According to r2SCAN meta-GGA, amorphous Be0.8Zr0.2O1.2 on 4H-SiC (remark: a learned potential made the glass) has an insulator density of 3.37 g/cm3 and a high-frequency dielectric constant of the insulator of 3.21.
At the r2SCAN+rVV10 level, an AlInP₂(100) [zincblende (110)]/MgO(100) junction, coincidence cell 2 shows a work of separation of 0.459 J/m2, a shortest distance across the interface of 1.87 Å and a dipole-induced potential shift at the interface of 1.41 eV.
According to r2SCAN+rVV10 with HSE06 band edges, 1L GaTe in contact with Fe(110) (remark: this method failed a lab check: a barrier's change between two contacts, against spectra) has a Schottky barrier to the conduction band of 0.636 eV and a Schottky barrier to the valence band of 1.49 eV.
At the r2SCAN+rVV10 level, a WSi₂(001)/MoSi₂(001) junction shows a work of separation of 5.73 J/m2, a shortest distance across the interface of 2.61 Å and a ΔΦ (film relative to the substrate) of 0.00734 eV.
At the r2SCAN+rVV10 level, a PaN(111)/Cu₂ZnSiS₄(010) junction (remark: this method failed a lab check: work of separation) shows a work of separation of 2.46 J/m2.
According to r2SCAN meta-GGA, cubic KY₃F₁₀ has a misfit strain for the best symmetry-preserving match to 4H-SiC(0001) of 24.6 %, a MCIA on 4H-SiC(0001) (mismatch ≤ 2%) of 57 Å², an ε_misfit on 4H-SiC(0001) (best simple match with symmetry retained) of 24.6 % and a strain ε of the best simple epitaxial fit to 4H-SiC(0001) of 24.6 %.
At the r2SCAN+rVV10 level, a FeAs₂(010)/GaAs(110) junction shows a work of separation of 0.817 J/m2, a shortest distance across the interface of 2.43 Å and a dipole-induced potential shift at the interface of 0.496 eV.
According to r2SCAN+rVV10 with HSE06 band edges, the PbBrF(001)/monoclinic Ga₂O₃(100) heterojunction has a valence band step from the substrate to the film of 0.307 eV and a conduction band step from the substrate to the film of -0.599 eV.
At the r2SCAN+rVV10 with HSE06 band edges level, the Mo(110)–LiTaO₃(11−20) interface shows a Schottky barrier to the conduction band of 1.11 eV.
At the r2SCAN+rVV10 level, a SiO₂(001) [P4₁2₁2]/SrO(100) junction shows a work of separation of 2.63 J/m2, a shortest distance across the interface of 1.69 Å and a dipole-induced potential shift at the interface of 3.99 eV.
According to r2SCAN+rVV10, Fd-3m Ge(100) on P21/c SrNb2O6(011), fit 2 has a work of separation of 1.01 J/m2, a shortest distance across the interface of 1.82 Å and a dipole-induced potential shift at the interface of 1.60 eV.
According to r2SCAN+rVV10, P4/mbm Mo3B2(100) on Pnma Mg2SiO4(100) has a shortest distance across the interface of 2.19 Å and a dipole-induced potential shift at the interface of 2.00 eV.
At the r2SCAN+rVV10 level, a MgO(100)/Ba₂PbO₄(001) junction shows a work of separation of 0.708 J/m2, a shortest distance across the interface of 2.17 Å and a dipole-induced potential shift at the interface of 1.51 eV.
At the r2SCAN+rVV10 level, P4/mmm Ba2Nb5O9(001) on Fm-3m Cu(111), fit 2 shows a work of separation of 1.38 J/m2, a shortest distance across the interface of 2.25 Å and a ΔΦ (film relative to the substrate) of -1.55 eV.
According to r2SCAN meta-GGA, NaCl-type protactinium monocarbide has a misfit strain for the best symmetry-preserving match to 4H-SiC(0001) of 1.2 %, a MCIA on 4H-SiC(0001) (mismatch ≤ 2%) of 33 Å², an ε_misfit on 4H-SiC(0001) (best simple match with symmetry retained) of 14.4 % and a strain ε of the best simple epitaxial fit to 4H-SiC(0001) of 14.4 %.
At the r2SCAN+rVV10 with HSE06 band edges level, the Ba₂BiSbO₆(10-11)/AlN(10-10) heterojunction shows a valence band step from the substrate to the film of 0.761 eV and a conduction band step from the substrate to the film of -2.18 eV.
At the r2SCAN+rVV10 level, Pb(001) on LiNbO3(11−20) (lithium niobate structure) (remark: this method failed a lab check: a work of adhesion's change between two substrates) shows a work of separation of 0.370 J/m2, a W_adh (upper limit 2 × metal surface energy) of 0.366 J/m2 and a Young–Dupré contact angle of 102 degrees.
At the r2SCAN+rVV10 level, a Si(111)/ZrSiO₄(100) junction shows a shortest distance across the interface of 1.79 Å.
At the r2SCAN+rVV10 level, Fm-3m Al(100) on P41212 MgAs4(101) shows a shortest distance across the interface of 2.49 Å and a dipole-induced potential shift at the interface of 0.0552 eV.
According to r2SCAN+rVV10, a TaVO₅(010)/ZrSiO₄(100) junction has a work of separation of 1.34 J/m2, a shortest distance across the interface of 1.97 Å and a dipole-induced potential shift at the interface of 0.0229 eV.
At the r2SCAN+rVV10 level, R-3m PtCoO2(01-12) on Im-3m W(110), fit 2 shows a work of separation of 3.65 J/m2, a shortest distance across the interface of 1.98 Å and a ΔΦ (film relative to the substrate) of 0.0381 eV.
According to r2SCAN+rVV10 with HSE06 band edges, the BeO(11-20)/BeF₂(10-11) heterojunction has a valence band step from the substrate to the film of 4.70 eV and a conduction band step from the substrate to the film of 3.23 eV.
At the r2SCAN+rVV10 level, a TbZn(110)/AlF₃(01-12) junction (remark: this method failed a lab check: work of separation) shows a work of separation of 1.03 J/m2.
At the r2SCAN+rVV10 level, an Al(111)/CdAs₂O₆(10-12) junction shows a shortest distance across the interface of 1.75 Å and a dipole-induced potential shift at the interface of -0.843 eV.
According to r2SCAN+rVV10, a Cu(100)/NdAlO₃(11-20) junction (remark: this method failed a lab check: work of separation) has a work of separation of 1.21 J/m2.
At the r2SCAN meta-GGA level, indium disilicate [P2₁/c] shows an ε∞ (r2SCAN) of 3.25.
According to HSE06 with r2SCAN's spin-orbit shift, WSSe/WSeTe bilayer has a calculated energy gap of the bottom layer of 1.49 eV and a calculated energy gap of the top layer of 1.90 eV.
According to r2SCAN+rVV10, a Ta(100)/Bi₂Ti₄O₁₁(100) junction has a shortest distance across the interface of 1.93 Å and a dipole-induced potential shift at the interface of -0.0201 eV.
According to r2SCAN+rVV10, Im-3m Ta(110) on Pnma LaLuO3(100) has a shortest distance across the interface of 2.12 Å and a dipole-induced potential shift at the interface of 2.94 eV.
At the r2SCAN+rVV10 level, Ia-3 Sc2O3(110) on P42/nmc HfO2(100) shows a work of separation of 3.11 J/m2, a shortest distance across the interface of 2.03 Å and a dipole-induced potential shift at the interface of -0.610 eV.
According to r2SCAN+rVV10, an AcCl₃(10-11)/Si(100) junction has a work of separation of 0.531 J/m2, a shortest distance across the interface of 2.28 Å and a dipole-induced potential shift at the interface of -0.195 eV.
At the r2SCAN+rVV10 level, an AgLaOS(001)/WSe₂(0001) junction shows a work of separation of 0.715 J/m2, a shortest distance across the interface of 2.55 Å and a dipole-induced potential shift at the interface of 0.0766 eV.